Calculated properties

trigonal (NH4)6Sb4(SO4)3F12 [P3], on the HSE06+D3 structure by HSE06 hybrid DFT (remark: of the electrons alone, at long wavelengths) → refractive index 1.56, birefringence 0.00888
tetragonal dicalcium magnesium disilicate [P-421m] by LAK → formation energy -3.23 eV/atom; vs experiment: formation enthalpy -3877.2 kJ/mol (akermanite, 298 K)